Calculated properties

[DFT-HSE06] rhombohedral In₂NAs (space group R3m), in the unit cell of In₂NP: calculated electronic band gap = 0.00 eV
[BEEF-vdW] Cs2AuCl (space group P4/mmm): formation energy from the elements = -1.30 eV atom⁻¹
[DFT-PBEsol] monoclinic Al₄Se₃Po₂ (space group C2/m): DOS within ~0.2 eV of EF = 0.283 states/eV per atom
[DFT-PBEsol] Ba3SrH6Br2 (space group Cm): formation energy from the elements = -1.06 eV atom⁻¹